Simulation summary

r2SCAN run on Sr2Ir2GaSn in P4mm finished: enthalpy of formation = -0.56 eV per atom